DFT results

When PtAlSn (No. 216) is calculated with RPA@r²SCAN, the mixing energy relative to PtSn₂ and PtAl₂ in the Fm3̄m structure is -29.38 meV per atom.